Calculated properties

formula & space group & system & method & remark & result \\
\hline
FeNiB$_2$ & Pmn2$_1$ & (100)-oriented surface, 4.6 Å thick film & RPBE & doubtful & work function 4.78 eV \\
Ge$_2$SiC & Cm & point defect $\mathrm{Vac_{Ge}}$ (q = 0) (next to 4 Ge), 32 atoms/cell & SCAN & - & density of states within about 0.4 eV of the Fermi level 0.072 states/eV per atom \\
germanium selenide (GeSe) & - & free-standing 2D crystal & DFT (LDA) & - & ionization energy 4.40 eV \\
PbSn$_4$Se$_5$ & I4/mmm & (110)-oriented surface, 6.0 Å thick film & PET-MAD-S 1.6 (machine-learned potential) & - & surface energy 0.12 J/m² \\
WIrO4 & Cmmm & (010) surface, 10.0 Å film & DFT-PBE & - & work function 4.72 eV \\
Ta$_3$VO$_8$ & C222 & - & DFT-PBE & doubtful & density of states within about 0.4 eV of the Fermi level 0.299 states/eV per atom \\
Si3Ge2Sn & P3m1 & - & RPBE & - & density of states within about 0.4 eV of the Fermi level 0.096 states/eV per atom \\
ScSbSTe$_2$ & - & free-standing 2D crystal & DFT-HSE06 & doubtful & ionization energy 4.25 eV \\
CaZn2P2 & P-3m1 & (11-20) surface, 8.0 Å film & DFT-PBEsol & - & calculated smallest direct gap 1.350 eV \\
bismuth antimonate (BiSbO$_4$) & Cmmm & point defect $\mathrm{Vac_{O}}$ (q = 0) (2-fold site), 24 atoms/cell & DFT-HSE06 & - & calculated widest gap near the Fermi level 2.488 eV; calculated gap between filled and empty levels 2.488 eV \\
NaNdS2 & R-3m & (11-20) surface, 4.1 Å film & DFT-PBE & - & ionization energy 4.46 eV \\
BaSrCa$_4$F$_{12}$ & C2/m & - & DFT (LDA) & - & volume 14.0 Å³ per atom \\